{"formula": "rhombohedral BiAsTe3", "sg": "R3m, rhombohedral", "xc": "r2SCAN+D4", "net magnetic moment μ [μB/atom]": 0.0}
{"formula": "tetragonal Pb2MnFeO6", "sg": "I4mm, tetragonal", "xc": "r2SCAN+rVV10", "net magnetic moment μ [μB/atom]": 0.7}
{"formula": "tetragonal RbMn2AsPo", "sg": "I4mm, tetragonal", "xc": "DFT (PBEsol)", "net magnetic moment μ [μB/atom]": 0.0}
{"formula": "monoclinic MgCoWCl7", "sg": "C2/m, monoclinic", "xc": "r2SCAN+U+rVV10", "net magnetic moment μ [μB/atom]": 0.0}
{"formula": "triclinic OsNF5", "sg": "P-1, triclinic", "xc": "r2SCAN meta-GGA", "net magnetic moment μ [μB/atom]": 0.0}
{"formula": "orthorhombic CsAs", "sg": "C2221, orthorhombic", "xc": "r2SCAN meta-GGA", "net magnetic moment μ [μB/atom]": 0.0}
{"formula": "NbSeBr", "sg": "R3m", "xc": "r2SCAN+rVV10", "net magnetic moment μ [μB/atom]": 0.0}
{"formula": "orthorhombic CsBiTa2O7", "sg": "Amm2, orthorhombic", "xc": "r2SCAN meta-GGA", "net magnetic moment μ [μB/atom]": 0.0}